HSE06 hybrid DFT predicts that a substitutional F impurity at the O site in B-diniobium pentoxide (site 8f (2 × Nb, mean bond length 1.94 Å)) (remark: a further charge may be stable; this method missed its lab check) has a highest stable charge of 1 e and a lowest stable charge of 0.00 e.